Simulation summary

- W on In's site with added H near the interface of amorphous Al2O3 on bixbyite In2O3(001), 3.7 Å into the bixbyite In2O3 from interface 1: DFT-HSE06 (remark: one site in one model; the passivant doesn't stay bonded at the defect; not checked against measurements) binding energy (positive if bound) relative to interstitial H 7.3 Å into the bixbyite In2O3 (Fermi level at the VBM of bixbyite In2O3) -0.78 eV, binding energy (positive if bound) relative to interstitial H 7.3 Å into the bixbyite In2O3 (Fermi level at mid-gap of bixbyite In2O3) -0.78 eV, binding energy (positive if bound) relative to interstitial H 7.3 Å into the bixbyite In2O3 (Fermi level at the CBM of bixbyite In2O3) -0.45 eV